Simulation summary

r2SCAN+rVV10 gives H2O adsorbed on a full inhibitor layer of (dimethylamino)trimethylsilane (bound by SiMe3(NMe2) → SiC5H14N* + ½ H2; 2.0 per nm²) on bare Mo(110) (1.54 nm² cell) (remark: includes a rearrangement of the surface) a change in the cell's dipole moment on adsorption (positive if its positive end points outward) of 0.02 e Å, a change in work function on adsorption of -0.02 eV, a zero-point correction to the adsorption energy of 0.06 eV and a harmonic entropy of adsorption (250 °C, 1 bar) of -136 J/(mol K).
r2SCAN+rVV10 predicts that dicarbonyl(cyclopentadienyl)(ethyl)ruthenium adsorbed on Si(100)-(2×1), with one H on each dimer atom (1.18 nm² cell) has a change in the cell's dipole moment on adsorption (positive if its positive end points outward) of 0.19 e Å, a zero-point correction to the adsorption energy of 0.01 eV and a harmonic entropy of adsorption (250 °C, 1 bar) of -183 J/(mol K).